Calculated properties

Formula; System; Method; Remark; Result
electron-induced dipolar dissociation of gaseous CFCl2I into Cl⁻ and CFClI⁺; -; r2SCAN-D4//ωB97X-D3(BJ); not checked against measurements; thermodynamic threshold (T = 0 K) 7.33 eV
asymmetric 43.1° grain boundary (3 -15 5)/(13 -9 3) (Σ37) in bcc Mo; -; PBEsol + Landauer transport; the same calculation in r2SCAN missed its lab check; "specific resistance 0.979 fΩ m²; 1 − T̄ for electrons incident from the (3 -15 5) grain (T̄ = mean transmission probability) 55.5 %; 1 − T̄ for electrons incident from the (13 -9 3) grain (T̄ = mean transmission probability) 54.3 %; area-normalised Landauer conductance, G/A 0.5603 ×10¹⁵ S/m²"
tetragonal (P42/nmc) Hf0.5Zr0.5O2 with Mg on 9.38% of the cation sites and compensating vacancies on 4.69% of the O sites; stress-free, one quasi-random Zr15Hf14Mg3O61 cell; HSE06; not checked against measurements; ⟨ε∞⟩ 4.41
near-surface diffusion of atomic C into the Ru(10-10) slab; C areal density 1.4 nm⁻², from the energetically preferred site in the top 2.15 Å to that 2.15–4.3 Å below the surface; BEEF-vdW + harmonic transition-state theory on rescaled rev-vdW-DF2 geometries and vibrations; -; "common logarithm of the first-order rate constant (s⁻¹) at 200 °C -9.1; common logarithm of the first-order rate constant (s⁻¹) at 300 °C -5.2; common logarithm of the first-order rate constant (s⁻¹) at 400 °C -2.6"